rev-vdW-DF2 gives cubic AlInScY (space group #216) (remark: doubtful) a ⟨vF⟩ of 3.183 10⁵ m/s.

SG4 gives the point defect Pb_{Ga} in orthorhombic GaMg2SbN4 (space group #31) (1 of 4 replaced) a substitutional energy of 3.42 eV.

r2SCAN gives tetragonal Sc2SbO2 (space group #139) an electronic density of states near the Fermi level (within about 0.4 eV) of 0.119 states/eV per atom.

r2SCAN gives Co substituting for Sc in Sc2C (space group P-3m1) (1 in 18) a substitutional energy of 1.88 eV.

r²SCAN+D3(BJ)-ATM gives TiSnSe4 (space group P-1) (remark: doubtful: the cell's symmetry or starting geometry may have kept it from a lower structure) an electronic density of states near the Fermi level (within about 0.4 eV) of 0.285 states/eV per atom.

HSE06 predicts that Ba2MgPd4In3 (space group P-4m2) has an electronic density of states near the Fermi level (within about 0.4 eV) of 0.444 states/eV per atom.

PBEsol predicts that the (100) PbFCl-type NdSeF surface (8.0 Å thick film) has a specific surface energy of 0.76 J m⁻².

r2SCAN gives monoclinic Ni4Mo (space group #12) a speed of sound (longitudinal, polycrystalline) of 5.751 km/s, a transverse wave speed cT in a polycrystalline solid of 2.763 km/s and a Debye temperature derived from elastic moduli of 406.9 K.

r2SCAN predicts that Zr3O (space group P6322) has a formation energy from the elements of -1.52 eV/atom.

PBEsol predicts that the (001) tetragonal CaBa8 surface (space group #139) (9.4 Å thick film) has an electronic density of states near the Fermi level (within about 0.2 eV) of 1.781 states/eV per atom.

r²SCAN+rVV10 predicts that the (10-10) surface of Ca3NiAl3Si2 (space group P-62m) (5.9 Å film) has an electronic density of states near the Fermi level (within about 0.2 eV) of 1.014 states/eV per atom.

EAM (force field) predicts that rhombohedral Ni7W6 (space group #166) has a V/N of 13.3 Å³/atom.

r²SCAN+rVV10 gives rhombohedral TiZrC2 (space group #166) an electronic density of states near the Fermi level (within about 0.2 eV) of 0.135 states/eV per atom.

MS1 gives a neutral Si vacancy (site 2 of 4) in Sn3Si2 (space group Cm) (30-atom cell) an electronic density of states near the Fermi level (within about 0.4 eV) of 0.233 states/eV per atom.

HSE06 predicts that the point defect V_{Hg}⁰ (next to 4 S) in orthorhombic Hg2Cd3S4Te (space group #44) (30-atom simulation cell) has a calculated maximum bandgap in the neighbourhood of the Fermi energy of 1.233 eV and a calculated energy separation between the highest filled and lowest empty states of 0.000 eV.

optB88-vdW gives the point defect Hf_{i}⁰ in hexagonal Hf2CSi (space group #194) (32-atom cell, μi = μi(pure element)) (remark: doubtful: it includes the strain energy of another functional's geometry) an E_form of 2.36 eV.